First-principles data

PET-OMat-S (machine-learned potential) run on AgGaAl [R-3m] finished: lowest zone-centre optic mode frequency (negative when imaginary) = 31.46 cm^-1
PBEsol run on VAsCl, sheet, on the lattice of VAsBr finished: magnetic moment per atom = 0.3 μB/atom
r2SCAN+D3(BJ) run on WHfS2Se2 [Pm], same cell size and shape as WMoS2Se2 finished: D(E) averaged from about 0.4 eV below to about 0.4 eV above EF = 0.431 states/eV per atom
PBE+U run on sodium iron niobium oxide NaFeNbO4 [P4_322] finished: calculated k-mesh bandgap (can be wider than the actual bandgap, values under 0.1 eV given as 0) = 2.50 eV